First-principles data

C23H34O3 [P1] by r²SCAN+rVV10 -> pressure coefficient of the band gap dE_g/dP -25.6 meV/GPa, computed dE_g/d ln V 0.32 eV, computed volume deformation potential of the minimum direct band gap 0.08 eV, incompressibility K 12.4 GPa
AlScSr2Se5 [Cmc21] by r²SCAN+rVV10 -> pressure coefficient of the band gap dE_g/dP -61.4 meV/GPa, computed dE_g/d ln V 2.85 eV, computed volume deformation potential of the minimum direct band gap 2.43 eV, incompressibility K 46.4 GPa
CeO5Se [C2/c] by r2SCAN -> pressure coefficient of the band gap dE_g/dP -0.5 meV/GPa, computed dE_g/d ln V 0.01 eV, computed volume deformation potential of the minimum direct band gap -0.05 eV, incompressibility K 11.2 GPa
Cs2ZrF6 [P-3m1] by r2SCAN -> pressure coefficient of the band gap dE_g/dP 4.6 meV/GPa, computed dE_g/d ln V -0.11 eV, computed volume deformation potential of the minimum direct band gap -0.27 eV, incompressibility K 24.4 GPa
sulvanite Cu3NbSe4 [P-43m] by r2SCAN -> pressure coefficient of the band gap dE_g/dP -11.3 meV/GPa, computed dE_g/d ln V 0.43 eV, computed volume deformation potential of the minimum direct band gap 0.64 eV, incompressibility K 38.3 GPa
Ge7F16 [Cc] by r²SCAN+rVV10 -> pressure coefficient of the band gap dE_g/dP -10.9 meV/GPa, computed dE_g/d ln V 0.26 eV, computed volume deformation potential of the minimum direct band gap -0.06 eV, incompressibility K 24.1 GPa
ScVP2O8 [C2/m] by r²SCAN+U -> pressure coefficient of the band gap dE_g/dP 0.9 meV/GPa, computed dE_g/d ln V -0.09 eV, computed volume deformation potential of the minimum direct band gap -0.22 eV, d ln M/d ln V 0.12, incompressibility K 103 GPa
C24H14F12N4O8Rh2 [P-1] by r²SCAN+rVV10 -> pressure coefficient of the band gap dE_g/dP 25.2 meV/GPa, computed dE_g/d ln V -0.28 eV, computed volume deformation potential of the minimum direct band gap -0.25 eV, incompressibility K 10.9 GPa
ordered Ge0.5Si0.5 [P-6m2] by r2SCAN -> pressure coefficient of the band gap dE_g/dP 0.8 meV/GPa, computed dE_g/d ln V -0.07 eV, computed volume deformation potential of the minimum direct band gap -3.13 eV, incompressibility K 84.4 GPa
scheelite-type calcium selenate by r2SCAN -> pressure coefficient of the band gap dE_g/dP 40.5 meV/GPa, computed dE_g/d ln V -3.53 eV, computed volume deformation potential of the minimum direct band gap -3.27 eV, incompressibility K 87.1 GPa
Ni2CoV3P6O24 [P1] by r²SCAN+U -> pressure coefficient of the band gap dE_g/dP 0.4 meV/GPa, computed dE_g/d ln V -0.06 eV, d ln M/d ln V 0.15, incompressibility K 144 GPa
Ca2BaSb2 [P-3m1] by r²SCAN+rVV10 -> pressure coefficient of the band gap dE_g/dP -37.2 meV/GPa, computed dE_g/d ln V 1.21 eV, computed volume deformation potential of the minimum direct band gap 0.78 eV, incompressibility K 32.6 GPa
chromium diselenide [R3m] by r²SCAN+rVV10 -> pressure coefficient of the band gap dE_g/dP -106 meV/GPa, computed dE_g/d ln V 3.27 eV, computed volume deformation potential of the minimum direct band gap -0.25 eV, d ln M/d ln V 0.60, incompressibility K 30.9 GPa
CoCl2·H2O [Pna21] by r²SCAN+U+rVV10 -> pressure coefficient of the band gap dE_g/dP -26.4 meV/GPa, computed dE_g/d ln V 0.80 eV, computed volume deformation potential of the minimum direct band gap 0.17 eV, d ln M/d ln V 0.00, incompressibility K 30.3 GPa
BeZnS2 [P-4m2] by r2SCAN -> pressure coefficient of the band gap dE_g/dP -28.7 meV/GPa, computed dE_g/d ln V 2.51 eV, computed volume deformation potential of the minimum direct band gap 1.63 eV, incompressibility K 87.4 GPa
ZrAg2Sr2S5 [C2/m] by r2SCAN -> pressure coefficient of the band gap dE_g/dP -40.3 meV/GPa, computed dE_g/d ln V 2.69 eV, computed volume deformation potential of the minimum direct band gap 1.92 eV, incompressibility K 66.8 GPa
aluminum vanadate [P63mc] by r2SCAN -> pressure coefficient of the band gap dE_g/dP 32.9 meV/GPa, computed dE_g/d ln V -3.41 eV, computed volume deformation potential of the minimum direct band gap -3.40 eV, incompressibility K 104 GPa
h-BN-type zinc oxide by r2SCAN -> pressure coefficient of the band gap dE_g/dP 7.8 meV/GPa, computed dE_g/d ln V -1.17 eV, computed volume deformation potential of the minimum direct band gap -2.81 eV, incompressibility K 149 GPa; vs experimental value: ZnO (P63mc): bulk modulus 144 GPa; ZnO (wurtzite, P63mc): pressure slope of the gap 25 meV/GPa (direct gap)
C14H10O4N2 [P-1] by r²SCAN+rVV10 -> pressure coefficient of the band gap dE_g/dP -28.9 meV/GPa, computed dE_g/d ln V 0.42 eV, computed volume deformation potential of the minimum direct band gap 0.06 eV, incompressibility K 14.5 GPa
Lu2CuB4O10 [P21/c] by r2SCAN -> pressure coefficient of the band gap dE_g/dP -7.4 meV/GPa, computed dE_g/d ln V 1.53 eV, computed volume deformation potential of the minimum direct band gap 1.48 eV, d ln M/d ln V 0.09, incompressibility K 207 GPa
BaFe2O4 [P6322] by r²SCAN+U -> pressure coefficient of the band gap dE_g/dP 5.8 meV/GPa, computed dE_g/d ln V -0.45 eV, computed volume deformation potential of the minimum direct band gap 0.03 eV, d ln M/d ln V 0.11, incompressibility K 76.6 GPa
ZrGeF6 [P2/c] by r²SCAN+rVV10 -> pressure coefficient of the band gap dE_g/dP -44.8 meV/GPa, computed dE_g/d ln V 1.46 eV, computed volume deformation potential of the minimum direct band gap 1.50 eV, incompressibility K 32.5 GPa
InGa7Sb8 [F-43m] by r²SCAN+rVV10 -> pressure coefficient of the band gap dE_g/dP 113 meV/GPa, computed dE_g/d ln V -6.14 eV, incompressibility K 54.2 GPa
C14H22Cu3O16S2 [P-1] by r²SCAN+rVV10 -> pressure coefficient of the band gap dE_g/dP -107 meV/GPa, computed dE_g/d ln V 1.97 eV, computed volume deformation potential of the minimum direct band gap 1.97 eV, d ln M/d ln V 0.05, incompressibility K 18.4 GPa